First-principles data

Formula; Symmetry; Method; Remark; E_form [eV per atom]; lab value
hexagonal intermetallic MgZnSn; P63mc, No. 186; DFT (LDA); -; -0.1; -
trigonal Mo2Ge (molybdenum germanide); P-31m, No. 162; LAK; doubtful: it includes the strain energy of another functional's geometry; 0.4; -
monoclinic MgSnO3 (magnesium tin oxide); P21/m, No. 11; DFT (r2SCAN); -; -2.2; -
cubic intermetallic MgCaScIn; F-43m, No. 216; r2SCAN+rVV10; -; -0.3; -
Cs2AgSb; Cmcm; PET-OMat-S+D3(BJ) (machine-learned potential); -; -0.4; -
tetragonal ScTiP (scandium titanium phosphide); P4/nmm, No. 129; MACE-MPA-0 (machine-learned potential); -; -1.2; -
orthorhombic WV2TaC4 (tungsten vanadium tantalum carbide); Pmm2, No. 25; DFT (PBEsol); -; -0.4; -
cubic ZnY3N (zinc yttrium nitride); Pm-3m, No. 221; DFT (r2SCAN); -; -0.9; -
monoclinic YCs2BiSeS3; Pm, No. 6; DFT (r2SCAN); -; -1.5; -
tetragonal intermetallic LaAuGa6; P4/mmm, No. 123; DFT (LDA); doubtful: it includes the strain energy of another functional's geometry; -0.5; -
tetragonal MgGa2Si2 (magnesium gallium silicide); I4/mmm, No. 139; DFT (r2SCAN); -; 0.3; -
rhombohedral CuGaC4P3N; R3m, No. 160; GAM; doubtful: it includes the strain energy of another functional's geometry; 0.9; -
TiNiZnIn; F-43m; SCAN; doubtful: it includes the strain energy of another functional's geometry; -0.3; -
tetragonal Zr4C5 (zirconium carbide); I4/m, No. 87; hybrid DFT (HSE06); -; 0.0; -
tetragonal intermetallic VNi2Ag; P4/mmm, No. 123; RPA@r2SCAN; -; 0.0; -
orthorhombic MgSe2 (magnesium selenide); Pnnm, No. 58; hybrid DFT (HSE06); doubtful: it includes the strain energy of another functional's geometry; -0.9; -
tetragonal CdSn4Te5 (cadmium tin telluride); I4, No. 79; hybrid DFT (HSE06); doubtful: it includes the strain energy of another functional's geometry; -0.3; -
rhombohedral MgLa2SnO6 (magnesium lanthanum tin oxide); R-3, No. 148; DFT (r2SCAN); -; -3.1; -
orthorhombic Cu2CdSnSe2S2; Fmm2, No. 42; BLYP; -; -0.4; -
rhombohedral BaPdCuSi (barium palladium copper silicide); R3m, No. 160; DFT (PBEsol); -; -0.5; -
hexagonal V4GaGeC2; P-6m2, No. 187; DFT (LDA); -; -0.6; -
cotunnite-type CaH2; -; TPSS; -; -0.7; formation enthalpy = -186 kJ/mol (298 K, standard heat of formation)
cubic Cs2CoF6 (cesium cobalt fluoride); Fm-3m, No. 225; hybrid DFT (HSE06); doubtful: the run may have ended in a false, metastable or unconverged electronic or spin state; -2.4; -
Cu5SnSb; P4/mmm; DFT (PBEsol); -; 0.1; -